Computed values

OH-terminated SiO₂(101) (α-cristobalite, single silanols, 4.9 OH nm⁻²), etch step (*O)2(*S)SiF + H2O(g) → (*O)2SiF(OH) + *SH (H2O breaking the Si-S back bond; S in place of one of the site's O neighbours), supercell cross-section 1.63 nm²
functional: r²SCAN+rVV10
remark: this method missed its lab check on barriers
barrier height ΔE‡ above the adsorbed pre-reaction complex: 1.60 eV
transition state energy E_TS referenced to the free reactants: 0.97 eV
reverse barrier: 0.70 eV

isolated neutral Ar–K atom pair, energetically lowest electronic state obtained
functional: scalar-relativistic r²SCAN
excitation energy from the lowest to the next electron configuration found at 0.7 Å: 0.28 eV
excitation energy from the lowest to the next electron configuration found at 0.8 Å: 0.44 eV
excitation energy from the lowest to the next electron configuration found at 0.9 Å: 0.25 eV
excitation energy from the lowest to the next electron configuration found at 1 Å: 0.01 eV
excitation energy from the lowest to the next electron configuration found at 1.1 Å: 0.02 eV
excitation energy from the lowest to the next electron configuration found at 1.2 Å: 0.63 eV

gas-phase dissociative electron attachment e⁻ + Mo(MeCp) → Mo⁻ + MeCp
functional: CCSD(T)//ωB97X-D3(BJ)
remark: not checked against measurements
0 K thermochemical threshold energy: 1.57 eV

transfer of one hydrogen atom from adsorbed NH₂NH to the Mo/N-terminated β-Mo₂N(001) surface to leave adsorbed NH₂N
functional: rev-vdW-DF2
remark: this method missed its lab check
forward barrier E_a,fwd, referenced to the adsorbed reactant: 1.27 eV